Task: estimate the DFT-HSE06 result for MgGa2VO6 in P1.
Answer: theoretical bandgap energy 2.97 eV

Q: What does DFT-r2SCAN give for AuCu3-type LuPt3?
A: The unscreened Drude ħω_p is 5.02 eV, the energy of the lowest-lying plasmon is 13.75 eV, the solar-weighted absorptance of an optically thick sample is 44 %, the visible light transmittance of a 10 nm film is 14 % and the average interband dielectric loss factor ε″ over the 800–2500 nm band is 19.

Task: estimate the r2SCAN+U result for Fe2V(PO4)3 in C2/c.
Answer: O 2p PDOS per atom integrated over occupied states 5.1 and O 2p-band center vs. VBM (occupied states) -3.39 eV

Task: estimate the DFT-r2SCAN result for Y3Co2Ge3 in Cmcm.
Answer: minimum cobalt–germanium bond distance d_min 2.38 Å and minimum yttrium–germanium bond distance d_min 2.92 Å

Q: What does DFT-r2SCAN give for Ba2AgGa4Ge3 in P-4m2?
A: The ρλ product along the least favorable axis is 87.5 ×10⁻¹⁶ Ω m².

Q: What does r2SCAN+rVV10 give for C9H8INO2S in P-1?
A: The electron DOS effective mass is 5.0 m0, the effective DOS Nc (T = 300 K) is 2.8e+20 per cm³, the energy difference between the first and second conduction bands is 0.02 eV, the hole mass is 15 m0, the density-of-states mass md* for holes is 8.0 m0 and the effective density of states at the valence band edge at room temperature is 5.7e+20 per cm³.

Q: What does DFT-r2SCAN give for Ta2Nb4Au3C3 in C2/c?
A: The average Bader volume of Ta is 13.0 Å^3, the average Bader volume of Nb is 12.9 Å^3, the average Bader volume of Au is 22.5 Å^3 and the average Bader volume of C is 11.2 Å^3.

Q: What does DFT-r2SCAN give for NiPt(CN)6 in Fm-3m?
A: The E_hull is 349 meV/atom, the cohesive energy is 5.73 eV/atom, the density is 2.42 g/cm³ and the spin-orbit-corrected formation energy per atom is 0.320 eV/atom.